DFT results

Within r²SCAN, palmierite-type K2Sr(SO4)2 is found to have a calculated minimum direct energy gap of 6.83 eV.
C8H5BF3IO4 (space group P-1, No. 2) was studied in HSE, where its calculated minimum direct energy gap equals 4.34 eV, its calculated Eg^SOC equals 4.34 eV and its calculated direct band gap with SOC equals 4.34 eV.
Ca7 N6 Zr1 (space group Ibam, No. 72) was studied in r²SCAN, where its calculated minimum direct energy gap equals 1.70 eV.
CsZn4(BO3)(PO4)2 (space group P21/m) was studied in HSE, where its calculated minimum direct energy gap equals 5.58 eV and its calculated Eg^SOC equals 5.48 eV.
Within HSE, Ba1 N4 Ti1 Y2 (space group Cmcm, No. 63) is found to have a calculated minimum direct energy gap of 2.46 eV and a calculated Eg^SOC of 2.18 eV.
CuPt-ordered GaAs0.5P0.5 was studied in GW (G₀W₀@r²SCAN), where its calculated minimum direct energy gap equals 2.04 eV, its VBM quasiparticle weight Z equals 0.78, its Z_CBM equals 0.79, its calculated Eg^SOC equals 1.95 eV and its calculated direct band gap with SOC equals 1.95 eV. As measured, GaAs0.5P0.5 (alloy, F-43m) has a smallest direct gap of 2.04 eV (polycrystal, 1e+17 carriers per cm³, 300 K, electroreflectance) and a band gap of 2.05 eV.
Within HSE, yellow-phase RbSnI3 (space group Pnma) is found to have a calculated minimum direct energy gap of 2.68 eV, a calculated Eg^SOC of 2.43 eV and a calculated direct band gap with SOC of 2.50 eV.
Within HSE, C3H3CuN2 (space group P21/c) is found to have a calculated minimum direct energy gap of 4.10 eV and a calculated Eg^SOC of 3.89 eV.
Within r²SCAN+rVV10, Y2MoTe3O12 (space group Pnma) is found to have a calculated minimum direct energy gap of 3.18 eV and a calculated Eg^SOC of 3.18 eV.
N1 O6 Ta3 (space group Cm, No. 8) was studied in GW (G₀W₀@r²SCAN), where its calculated minimum direct energy gap equals 3.98 eV, its VBM quasiparticle weight Z equals 0.77, its Z_CBM equals 0.80, its calculated Eg^SOC equals 3.57 eV and its calculated direct band gap with SOC equals 3.96 eV.
Within GW (G₀W₀@r²SCAN), BaPdF4 (space group I4/mcm) is found to have a calculated minimum direct energy gap of 5.36 eV, a VBM quasiparticle weight Z of 0.78, a Z_CBM of 0.78, a calculated Eg^SOC of 5.31 eV and a calculated direct band gap with SOC of 5.31 eV.
C18H36B20Cu2 (space group P-1, No. 2) was studied in HSE, where its calculated minimum direct energy gap equals 4.40 eV and its calculated Eg^SOC equals 4.32 eV.
Within r²SCAN+rVV10, As1 Pr1 Te1 (space group Pnma, No. 62) (remark: 4f levels left out) is found to have a calculated minimum direct energy gap of 0.27 eV, a calculated Eg^SOC of 0.20 eV and a calculated direct band gap with SOC of 0.23 eV.
Within HSE, C20H15FN2O2 (space group P-1, No. 2) is found to have a calculated minimum direct energy gap of 3.68 eV and a calculated Eg^SOC of 3.65 eV.
Ba2 Mn1 Se5 Zr1 (space group Cmc21, No. 36) was studied in HSE, where its calculated minimum direct energy gap equals 1.39 eV.
C13H22O3 (space group P21, No. 4) was studied in HSE, where its calculated minimum direct energy gap equals 6.38 eV and its calculated Eg^SOC equals 6.36 eV.
Mn1 Pb5 S6 (space group C2/m, No. 12) was studied in HSE, where its calculated minimum direct energy gap equals 1.53 eV and its calculated Eg^SOC equals 1.00 eV.
Within r²SCAN+rVV10, TlHfSe2F (space group P21/m) is found to have a calculated minimum direct energy gap of 1.45 eV and a calculated Eg^SOC of 1.35 eV.
Ag3 Cs1 Pr2 Te5 (space group Cmcm, No. 63) was studied in HSE (remark: 4f levels left out), where its calculated minimum direct energy gap equals 1.74 eV, its calculated Eg^SOC equals 1.35 eV and its calculated direct band gap with SOC equals 1.55 eV.
Within HSE, C12H16Cl2N4Ni (space group P21/c) is found to have a calculated minimum direct energy gap of 4.40 eV.
Al1 As3 In2 (space group I-4m2, No. 119) was studied in GW (G₀W₀@r²SCAN), where its calculated minimum direct energy gap equals 1.22 eV, its VBM quasiparticle weight Z equals 0.77, its Z_CBM equals 0.79, its calculated Eg^SOC equals 1.12 eV and its calculated direct band gap with SOC equals 1.12 eV.
CsRbSbF5 (space group Cmcm) was studied in HSE, where its calculated minimum direct energy gap equals 6.24 eV, its calculated Eg^SOC equals 6.10 eV and its calculated direct band gap with SOC equals 6.22 eV.
Within r²SCAN, Cd4Be3Si3O12Se (space group P-43n) is found to have a calculated minimum direct energy gap of 3.49 eV.
Within r²SCAN+U, Ac1 Ni1 O6 Re1 (space group P312, No. 149) is found to have a calculated minimum direct energy gap of 1.45 eV and a calculated Eg^SOC of 1.39 eV.
Within GW (G₀W₀@r²SCAN), Ca1 Cu2 O4 (space group Pmna, No. 53) is found to have a calculated minimum direct energy gap of 2.43 eV, a VBM quasiparticle weight Z of 0.65, a Z_CBM of 0.67, a calculated Eg^SOC of 2.32 eV and a calculated direct band gap with SOC of 2.43 eV.
As3 O12 Rb1 Sn2 (space group R-3c, No. 167) was studied in HSE, where its calculated minimum direct energy gap equals 4.22 eV, its calculated Eg^SOC equals 4.22 eV and its calculated direct band gap with SOC equals 4.22 eV.
Within HSE, B-type Er2SiO5 (remark: 4f levels left out) is found to have a calculated minimum direct energy gap of 6.45 eV.
Within HSE, O2 Se1 Tl6 (space group P31m, No. 157) is found to have a calculated minimum direct energy gap of 1.34 eV, a calculated Eg^SOC of 0.79 eV and a calculated direct band gap with SOC of 1.25 eV.
Na2InPuF8 (space group Pmmm) was studied in HSE, where its calculated minimum direct energy gap equals 2.68 eV.
Ba5 Sb2 Si1 (space group Pnma, No. 62) was studied in HSE, where its calculated minimum direct energy gap equals 0.95 eV, its calculated Eg^SOC equals 0.92 eV and its calculated direct band gap with SOC equals 0.95 eV.
Within r²SCAN+rVV10, C4H6O4 (space group P21/c, No. 14) is found to have a calculated minimum direct energy gap of 5.70 eV.
Ba1 Mg1 Si1 (space group Pnma, No. 62) was studied in HSE, where its calculated minimum direct energy gap equals 0.36 eV, its calculated Eg^SOC equals 0.35 eV and its calculated direct band gap with SOC equals 0.35 eV.